First-principles data

## monoclinic Nd₄Sr₃O₉ (space group Cc)
HSE06 with spin-orbit coupling where it matters, at 300 K results
remark: without spin-orbit coupling
HSE06 electron DOS mass: 1.95 m_e

## orthorhombic LaSi (space group Cmcm)
r²SCAN results
modulus of elasticity in shear: 45 GPa
tensile modulus: 112 GPa

## tetragonal VLaO₄, Co_V
the study of a defect (r2SCAN, against HSE06's band edges) results
defect formation energy at mid-gap under the most favorable growth conditions: 1.44 eV

## orthorhombic Bi₂SiO₅ (space group Cmc2₁), (310) facet
band alignment in G0W0 (on r2SCAN's bands) results
quasiparticle ionisation energy (IE) from G_0W_0: 7.87 eV
EA (G0W0, most stable surface): 3.35 eV